Experiment gives Rh4YB4 (P42/nmc) a band gap of 0 eV (CeCo4B4 type, a metal, no gap). We ran r2SCAN meta-GGA on Rh₄YB₄ (P4₂/nmc) and found that its calculated band-gap energy is 0.00 eV.
We ran HSE06 hybrid DFT on Rb6Br2Cl3F (C2/m) and found that its calculated band-gap energy is 5.76 eV.
We ran HSE06 hybrid DFT on K₂N₃I (P4/mbm) and found that its calculated band-gap energy is 5.08 eV.
We ran HSE06 hybrid DFT on CrCmS3 (Pnma) and found that its calculated band-gap energy is 1.18 eV.
When C10H6CuN4NiS4 (P42/mmc) is calculated with r2SCAN+rVV10, the calculated band-gap energy is 0.11 eV.
We ran HSE06 hybrid DFT on Ba₂S (P4/nmm) and found that its calculated band-gap energy is 0.00 eV.
We ran HSE06 hybrid DFT on Pd₃NiTe₂ (Ibam) and found that its calculated band-gap energy is 0.00 eV.
We ran HSE06 hybrid DFT on KH₃FPO₄ (P2₁/c) and found that its calculated band-gap energy is 7.79 eV.